Simulation summary

Within HSE06 on r2SCAN geometries, an O atom (bonded to 3 Ga at 1.82 to 2.19 Å) in amorphous Ga2O3 (defect-free, quenched sample 6) (remark: such values missed their lab check; a learned potential made the glass; the sign means little, as η is near 1) is found to have a ¹⁷O NMR quadrupolar coupling parameter C_Q of 4.84 MHz.

An O atom (bonded to 3 In and 1 Ga; 3.22 Å from the defect) at an O vacancy (charge 0; the missing O was bonded to 2 In and 2 Ga; nearest metals In at 1.8 Å, Ga at 1.8 Å, In at 2.1 Å, Ga at 2.3 Å and Ga at 3.7 Å) in amorphous indium gallium oxide with an atomic In:Ga ratio of 2:1 was studied in HSE06 on r2SCAN geometries (remark: such values missed their lab check; a learned potential made the glass), where its ¹⁷O NMR quadrupolar coupling parameter C_Q equals 2.31 MHz.

An O atom (bonded to 3 Ga; 3.00 Å from the defect) at interstitial H (charge -1; as H on metal; nearest metals In at 1.8 Å, In at 2.3 Å, In at 2.7 Å, In at 3.0 Å and Ga at 3.2 Å) in amorphous In-Ga-Zn oxide (In:Ga:Zn = 3:1:1) was studied in HSE06 on r2SCAN geometries (remark: such values missed their lab check; a learned potential made the glass; usually not the lowest form at this charge), where its ¹⁷O NMR quadrupolar coupling parameter C_Q equals 5.39 MHz.

Within HSE06 on r2SCAN geometries, an O atom (bonded to 2 In, 1 Ga and 1 Zn; to 3 In and 1 Zn without the defect; 2.38 Å from the defect) at an O vacancy holding two H (charge +2; as one H on metal and a hydroxyl; the missing O was bonded to 2 In and 1 Ga; nearest metals Ga at 1.8 Å, In at 2.3 Å, In at 2.4 Å, Zn at 3.4 Å and Zn at 3.7 Å) in amorphous oxide with a metal composition of In:Ga:Zn = 5:1:6 (remark: such values missed their lab check; a learned potential made the glass) is found to have a ¹⁷O NMR quadrupolar coupling parameter C_Q of -2.90 MHz.

Within LAK on r2SCAN geometries, an O atom (bonded to 2 In, 1 Ga and 1 Zn; 3.59 Å from the defect) at interstitial H (charge -1; as a hydroxyl; nearest metals Zn at 2.4 Å, Ga at 2.5 Å, In at 2.6 Å, Zn at 2.7 Å and Zn at 2.7 Å) in amorphous oxide with a metal composition of In:Ga:Zn = 1:4:1 (remark: such values missed their lab check; a learned potential made the glass; it may ionize in a larger cell; metals trap two of the electrons, and in HSE06 such forms are almost never as stable as charge +1) is found to have a ¹⁷O NMR quadrupolar coupling parameter C_Q of 2.56 MHz.

An O atom (bonded to 4 Zn; 3.24 Å from the defect) at an O vacancy with one H 2.4 Å away (charge -1; as H on metal; the missing O was bonded to 1 In and 3 Zn; the metals nearest to the vacant site are In at 1.7 Å, Zn at 1.8 Å, Zn at 2.0 Å, Zn at 2.3 Å and In at 3.3 Å) in amorphous indium zinc oxide with an atomic In:Zn ratio of 1:3 was studied in LAK on r2SCAN geometries (remark: such values missed their lab check; a learned potential made the glass; it may ionize in a larger cell; metals trap two of the electrons, and in HSE06 such forms are almost never as stable as charge +1), where its ¹⁷O NMR quadrupolar coupling parameter C_Q equals 2.03 MHz.

An O atom (bonded to 1 Ga and 2 Zn at 1.80 to 1.96 Å) in amorphous gallium zinc oxide with an atomic Ga:Zn ratio of 1:1 (quenched, defect-free, sample ID 4) was studied in HSE06 on r2SCAN geometries (remark: such values missed their lab check; a learned potential made the glass), where its ¹⁷O NMR quadrupolar coupling parameter C_Q equals 5.57 MHz.

Within LAK on r2SCAN geometries, an O atom (bonded to 2 Ga and 1 Zn; 3.08 Å from the defect) at an O vacancy with one H 2.5 Å away (charge -1; as H on metal; the missing O was bonded to 2 In and 2 Zn; the metals nearest to the vacant site are In at 1.7 Å, Zn at 1.8 Å, In at 2.1 Å, Zn at 2.3 Å and Ga at 3.4 Å) in a-InGaZnO4 at a low density of 5.24 g/cm³ (remark: such values missed their lab check; a learned potential made the glass; it may ionize in a larger cell; metals trap two of the electrons, and in HSE06 such forms are almost never as stable as charge +1) is found to have a ¹⁷O NMR quadrupolar coupling parameter C_Q of 4.91 MHz.